Computed values

DFT-r2SCAN run on MgIn2TiO6 in R3, (11-20) surface, ending in O over O and O, from the bulk band edges finished: ionization energy = 7.1 eV
DFT-r2SCAN run on C40 tantalum disilicide(10-10) surface in P6422, outermost layer a half layer of Si, subsurface Si finished: work function Φ = 4.6 eV [lab value: TaSi2 (P6222): work function = 4.71 eV (298 K)]
DFT-r2SCAN run on Sr6BiAl(BO3)6(10-11) surface in R-3, outermost layer a half layer of AlO2, subsurface O finished: occupied surface-state energy referenced to the valence band top = 1.16 eV, depth of empty surface states below the conduction band minimum = 1.00 eV, scalar surface stress ½ Tr f (positive if tensile) = -0.1 N/m
r²SCAN+rVV10 run on Ba4Bi2O (barium bismuth oxide) in I4/mmm, (103) surface, outermost layer a half layer of Ba, subsurface Bi finished: depth of empty surface states below the conduction band minimum = 0.11 eV, scalar surface stress ½ Tr f (positive if tensile) = 0.1 N/m
DFT-r2SCAN run on calcium tetraborate (CaB4O7) in Pmn21, (100) surface, outermost layer a half layer of CaO, subsurface B, from the bulk band edges finished: electron affinity χ = -1.5 eV
DFT-r2SCAN run on anti-ReO3 copper nitride(210) surface, outermost layer Cu2N, subsurface Cu finished: work function Φ = 4.7 eV [lab value: Cu3N (Pm-3m): work function = 5.06 eV]
r²SCAN+U run on FeIn(AsO4)2 in I-4m2, (110) surface, ending in 2 O over InAs, from the bulk band edges finished: electron affinity χ = 5.6 eV
r²SCAN with HSE06 band edges run on Na2MgSi5O12 in P2/c, F_O, Wyckoff site 4g, x = 0.19, y = 0.49, z = 0.9 finished: number of unpaired spins in charge state +1 = 0.00, number of unpaired spins in charge state 0 = 1, number of unpaired spins in charge state -1 = 0.00